Simulation summary

transition state of the gas-phase oxidative addition Ir(acac)(CO)2 + HCl → IrH(acac)Cl(CO)2, singlet path; acac: acetylacetonate
functional: ωB97X-D3(BJ)
breaking Cl–H bond length: 1.72 Å
Mayer bond order of the breaking Cl–H bond: 0.36
length of the developing iridium–chlorine bond: 2.61 Å
Mayer bond order of the developing iridium–chlorine bond: 0.45
length of the developing iridium–hydrogen bond: 1.62 Å
Mayer bond order of the developing iridium–hydrogen bond: 0.60

free-standing (011) slab of polar orthorhombic (Pca21) Hf0.5Zr0.5O2 with 8 cation layers, 5 H2O adsorbed for every 37 Å² of each face, alternately stacked Hf and Zr planes, polar direction parallel to c
functional: LDA on r2SCAN+rVV10 geometries
remark: not checked against measurements; some molecules are loosely bound and turn easily; sensitive to the arrangement of H
electron potential energy in vacuum outside the positive polar surface minus that outside the negative one: -2.59 eV

a-Si3N4 with an areal density of 4.3 per nm² for NH2 and 4.3 per nm² for NH, trichloro(propyl)silane adsorbed, supercell area of 1.16 nm²
functional: ωB97M-V//r2SCAN+rVV10
remark: not checked against measurements; one patch of a glass that a learned potential made; the slab has a lower form
E_ads of the molecule (negative = bound): -0.75 eV

gas-phase dissociative electron attachment e⁻ + SiH(OMe)3 → SiH(OMe)2 + OCH3⁻
functional: r2SCAN-D4//ωB97X-D3(BJ)
remark: not checked against measurements
0 K thermochemical limit for the reaction: 3.47 eV

gas-phase reaction GeCl3(iPr-amd) → GeCl3 + iPr-amd, iPr-amd: N,N'-diisopropylacetamidinato
functional: a collision-limit estimate on CCSD(T)//PBE0-D3(BJ)
remark: not checked against measurements
log10 of an upper bound on the high-pressure rate constant in s⁻¹ at 200 °C: -15.7
log10 of an upper bound on the high-pressure rate constant in s⁻¹ at 300 °C: -9.3
log10 of an upper bound on the high-pressure rate constant in s⁻¹ at 400 °C: -4.8

amorphous indium zinc oxide with an atomic In:Zn ratio of 5:1, In atom (bonded to 5 O; 3.91 Å from the defect) at interstitial H (charge +1; as a hydroxyl; nearest metals Zn at 2.2 Å, In at 2.5 Å, In at 2.5 Å, Zn at 2.7 Å and In at 2.8 Å)
functional: HSE06 on r2SCAN geometries
remark: such values missed their lab check, which had only other elements; a learned potential made the glass
¹¹⁵In nuclear quadrupole coupling constant (C_Q): -196 MHz

the aqueous reaction HF + SiH(OH)(PH2)(SiH3) → SiF(OH)(PH2)(SiH3) + H2, undissociated molecules at 1 mol/L in pure water, no explicit solvent
functional: ωB97M-V/C-PCM//B3LYP-D4
remark: checked against only a few measurements
ΔG at 25 °C: -118.9 kJ/mol

non-crystalline In–Ga–Zn oxide with [In]:[Ga]:[Zn] = 1:4:1, O atom (of a hydroxyl; neighbours Ga at 1.92 Å (which has 5 O), Ga at 2.02 Å (4 O); H at 0.969 Å; 0.97 Å from the defect) at interstitial H (charge -1; as a hydroxyl; nearest metals Ga at 2.4 Å, Ga at 2.5 Å, Ga at 2.9 Å, In at 3.1 Å and Ga at 3.3 Å)
functional: HSE06 ΔSCF on r2SCAN geometries
remark: a learned potential made the glass; metals trap two of the electrons, and in HSE06 such forms are almost never as stable as charge +1; without the cell's charged background, about 0.2 eV higher per unit of positive charge
O 1s core-level binding energy shift relative to the O average in the defect-free film: 0.49 eV

P42/nmc tetragonal ZrO2 containing 6.25% scandium and 3.12% molybdenum on the metal sites, relaxed lattice parameters and positions (zero stress), one Zr29Sc2MoO64 SQS, no configurational averaging
functional: LDA
remark: not checked against measurements
mean electronic dielectric constant: 5.66

product complex of the gas-phase reaction Si(OCH3)3(CH2CH2CH3) + Si(NH2)4 → Si(NH2)3(NHSi(OCH3)2(CH2CH2CH3)) + CH3OH, singlet; second reactant: a molecular model of an amino group; surface modeled: silicon nitride
functional: r2SCAN-D4//ωB97X-D3(BJ)
remark: not checked against measurements
ΔH(298 K) relative to separated reactants: -3.5 kJ/mol

gaseous WO(NMe2)2⁺, doublet, cation of: bis(dimethylamido)oxotungsten
functional: ωB97X-D3(BJ)
W-O internuclear distance: 1.675 Å
W–N interatomic distance (central atom to ligand): 1.893 Å
∠N–W–N: 129 °
N-W-O bond angle: 115 °

NH3-facilitated splitting of the Si–N linkage of SiF3-NHSiH3 (a molecular model of silicon nitride) by water in aqueous media, explicit solvation by 3 further H2O, 1 mol dm⁻³ etchant, by an associative mechanism
functional: LC-ωPBE-D3(BJ)/SMD//B3LYP-D4
remark: this method missed its lab check; ωB97M-V's Si-N barriers are far below those from measured etch rates
Gibbs free energy of activation ΔG‡ at 25 °C for the greatest climb from the reactants or any previously reached minimum: 31.2 kJ/mol
log10(k_Eyring/s⁻¹) per bond at 25 °C with 1 mol/L etchant: 7.3

amorphous In-Ga-Zn oxide (In:Ga:Zn = 1:3:2), O atom (bonded to 1 In and 2 Ga; 3.23 Å from the defect) at interstitial H (charge +1; as a hydroxyl; nearest metals Ga at 2.4 Å, Ga at 2.5 Å, Ga at 2.5 Å, Ga at 2.7 Å and In at 3.2 Å)
functional: HSE06 on r2SCAN geometries
remark: such values missed their lab check; a learned potential made the glass
¹⁷O C_Q: 5.98 MHz

(0001) face of ruthenium with 25% of its hcp hollows filled by oxygen in a 2×2 superstructure, Se atom (bonded to 2 H, and to Ru of the surface) of intact adsorbed H2Se, areal coverage of 0.99 per square nanometer
functional: RPBE ΔSCF on r2SCAN+rVV10 geometries
remark: its lab check passed, but had no case like this; its calibration, in a metal, may not carry over; at best metastable, as a reacted form is lower
selenium 3d5/2 electron binding energy below the Fermi level after calibration against a single experimental peak: 55.84 eV

gas-phase dissociative electron attachment e⁻ + GeMe3(Me-amd) → GeMe3 + Me-amd⁻, Me-amd: N,N'-dimethylacetamidinato
functional: ωB97M-V//ωB97X-D3(BJ)
remark: not checked against measurements
0 K thermochemical limit for the reaction: 1.71 eV

O_i in a supercell of m-HfO2(010) between Mo(110) electrode slabs, 1.5 angstrom from the electrode's outer atomic plane at interface no. 1, 9.4×10¹³ per square centimetre
functional: PBEsol
remark: one site in one model; only its sign was checked against measurements
shift of the metal/oxide barrier for electrons (positive toward higher effective work function): 0.04 eV